Calculated properties

crystal	space group	theory	remark	formation energy per atom [eV atom⁻¹]	experiment
Al6CoPt4Rh	I4/mmm	PET-OMat-S (machine-learned potential)	-	-0.90	-
HfSSe	P-3m1	r²SCAN+D3(BJ)	-	-1.72	-
Ag2In2SSe3	Pm	PET-OMat-S (machine-learned potential)	-	-0.38	-
AsCl2Br	P1	rVV10	doubtful: it relaxed to a cell whose proportions differ from the given one's by over 8%	-0.81	-
CN2Ta2W	Cm	DFT (LDA)	doubtful: it includes the strain energy of another functional's geometry	-1.23	-
LaMo5	P4/mmm	PET-OMat-S (machine-learned potential)	-	0.25	-
Cs4MoWO4S4	C2	DFT (LDA)	doubtful: it includes the strain energy of another functional's geometry	-1.76	-
Ga2In3N5	R3m	DFT-PBEsol	-	-0.15	-
AlSc2	I4/mmm	DFT (LDA)	-	-0.33	-
TlGeSbI6	P312	DFT-PBEsol	-	-0.58	-
magnesium germanium nitride	R3m	DFT (LDA)	doubtful: it includes the strain energy of another functional's geometry	-0.77	-
Cs3Li3Sb2	R-3m	r²SCAN+D3(BJ)-ATM	-	-0.63	-
BeGe2Sb4Zn	I-4	DFT-HSE06	-	-0.03	-
MoOS7W3	Pm	r²SCAN+D3(BJ)	-	-1.10	-
LuNbGe4	Amm2	DFT-HSE06	-	-0.44	-
Co2Al5	C2/m	DFT-HSE06	-	-0.16	Co2Al5 (P63/mmc): formation enthalpy -70 kcal/mol (298 K)